When *Ir(CH2CHCH2)(CO)3 → *Ir(CH2CCH2)(CO)3 + *H on CH2CHCH2*-precovered Ir(111), 3.1 CH2CHCH2* nm⁻² (surface cell area 1.61 nm²) is calculated with harmonic transition-state theory on RPBE//rev-vdW-DF2 (remark: the barrier may be far too high, as the path may not begin at the reactant's lowest pose; may be too fast, as any rise to the separated fragments isn't counted), the log10 of the reactive sticking coefficient at 300 °C, neglecting site blocking by the layer is -15.4.
We ran r²SCAN+rVV10 on the band of the rock of CH3 bonded to N (the 3rd highest in wavenumber of 3 such; one mode per cell) at the reacting site after the step SiMe3(NMe2) → SiMe3* + NMe2* on pristine Rh(111) (cell area 1.0 nm²) (remark: such values missed their lab check in r2SCAN+rVV10; the product may have lower forms) and found that its harmonic wavenumber is 1064 cm-1 and its harmonic frequency with H replaced by D is 820 cm-1.
When a Ge atom (in Cl3Ge; bonded to 3 Cl, and to O of the surface) of reacted GeCl4 (split into Cl3Ge (on Hf and O) and Cl (on Hf)) on clean monoclinic HfO2(-111) surface (surface coverage 0.76 nm⁻²) is calculated with r²SCAN+rVV10 (remark: other products may be lower), the minimum bond distance r_min(Ge–Cl) is 2.10 angstrom, the maximum Ge–Cl bond length is 2.18 angstrom, the r(Ge_ads–O_surf) is 1.72 angstrom and the height h above the top non-H atom of the adsorbate-free slab is 1.6 angstrom.
When a Zn atom (bonded to 4 O; 3.97 Å from the defect) at an O vacancy with one H 3.8 Å away (charge -1; as H on metal; the missing O was bonded to 1 In, 1 Ga and 2 Zn; the metals nearest to the vacant site are Zn at 1.6 Å, In at 1.6 Å, Zn at 2.1 Å, Zn at 2.4 Å and Ga at 2.9 Å) in In-Ga-Zn oxide (amorphous, 1:1:4 metal atomic ratio) is calculated with r2SCAN meta-GGA (remark: such values missed their lab check; a learned potential made the glass; it may ionize in a larger cell; metals trap two of the electrons, and in HSE06 such forms are almost never as stable as charge +1; the sign means little, as η is near 1), the zinc-67 quadrupolar coupling C_Q is 30.4 MHz and the η (EFG) is 1.
We ran TASK on r²SCAN geometries on ZnTe (F-43m) with a substitutional lithium concentration of 1.1×10²¹ cm⁻³ (6.25% of the zinc sublattice) (periodic dopant array, charge state q = 0, cell fixed to the undoped r2SCAN+rVV10 lattice, no SOC) (remark: not checked against measurements) and found that its hole Fermi energy Ev − EF of the undoped host at equal hole density in the rigid-band approximation is 0.258 eV and its rigid-band density of states at the Fermi level of the undoped host at the same hole concentration is 6.8e+21 per eV per cm³.
We ran r²SCAN molecular dynamics on a recoiling Sb atom in GaSb (F-43m) (bonded to 4 Ga, 144-atom cell at 0 K, kicked along [1 0.08 0.09], 55° from pointing at a bonded neighbour, on a line that passes 1.6 Å from the Ga atom 4.8 Å ahead, one trajectory after a recoil of 13.1 eV) and found that its potential energy relative to the perfect crystal at 7.68 fs is 0.55 eV, its potential energy relative to the perfect crystal at 10.2 fs is 0.93 eV, its potential energy relative to the perfect crystal at 15.38 fs is 1.88 eV, its potential energy relative to the perfect crystal at 23.63 fs is 3.34 eV, its potential energy relative to the perfect crystal at 35.83 fs is 4.50 eV and its potential energy relative to the perfect crystal at 53.03 fs is 5.54 eV.
We ran HSE06 hybrid DFT on the (Li_Ga–H_i) defect complex in beta-gallium oxide (charge 0, spin 1/2, on the Ga site with 4 O at a mean 1.84 Å, about C1 symmetry, nucleus: Ga with 4 O at 1.82 to 1.86 Å, 3.3 Å from the atom with the most spin) (remark: the isotropic part lacks core polarization) and found that its A_iso(⁶⁹Ga) is -16.1 MHz and its dipolar hyperfine coupling T(⁶⁹Ga) (A∥ = A_iso + 2T) is 0.48 MHz.
We ran r²SCAN with a full core hole on an O atom (neighbours Zn at 1.96 Å (which has 4 O), Zn at 2.00 Å (5 O), In at 2.16 Å (6 O), In at 2.18 Å (6 O)) in amorphous In-Zn oxide (In:Zn = 1:5) (defect-free, quenched sample 1, 1 eV broadening, energy scale calibrated to ZnO's measured peak) (remark: not checked against measurements; a learned potential made the glass) and found that its O K-edge XAS peak cross-section (1st of 2 peaks) is 0.81 Mb and its O K-edge absorption cross section at the 2nd of 2 peaks is 0.91 Mb.
We ran ωB97M-V/SMD//B3LYP-D4 on the hydrolysis of the Si–O bond of Si(OH)3-OH in aqueous solution (+2 explicit H2O, pure H2O, associative) (remark: this method missed its lab check) and found that its largest free energy barrier at 25 °C measured from the reactants or any preceding minimum is 97.9 kJ mol⁻¹ and its log10 of the pseudo-first-order Eyring rate constant per bond in s⁻¹ at 25 °C in pure water is -4.4.
We ran HSE06 on r²SCAN geometries on an O atom (bonded to 4 In; 3.03 Å from the defect) at interstitial H (charge +1; as a hydroxyl; nearest metals In at 2.6 Å, In at 2.6 Å, Zn at 2.7 Å, In at 2.8 Å and In at 3.3 Å) in In-Ga-Zn oxide (amorphous, 10:1:1 metal atomic ratio) (remark: such values missed their lab check; a learned potential made the glass) and found that its ¹⁷O quadrupolar coupling constant C_Q is 2.07 MHz.
We ran r2SCAN meta-GGA on silicon (P6_3/mmc, #194) (hexagonal-diamond structure, in shear on (0001) along [2-1-10], other stresses relaxed) (remark: not checked against measurements) and found that its engineering shear strain γ at the ideal shear strength is 24.5 %.
We ran transition-state theory with Eckart tunneling on PBE0-D3(BJ)//ωB97X-D3(BJ) on the gas-phase reaction Ru(C2H5)Cp(CO)2 + Si(OH)(NH2)3 → Ru(OSi(NH2)3)Cp(CO)2 + C2H6 (second reactant: a molecular model of a silanol on nitride; surface modeled: silicon nitride) (remark: not checked against measurements; another of the model's groups binds in the highest saddle, which may lie too low) and found that its log10 k at 100 °C (high-pressure limit, k in cm³ molecule⁻¹ s⁻¹) is -36.2, its log10 k at 200 °C (high-pressure limit, k in cm³ molecule⁻¹ s⁻¹) is -32.4, its log10 k at 300 °C (high-pressure limit, k in cm³ molecule⁻¹ s⁻¹) is -29.8 and its log10 k at 400 °C (high-pressure limit, k in cm³ molecule⁻¹ s⁻¹) is -27.9.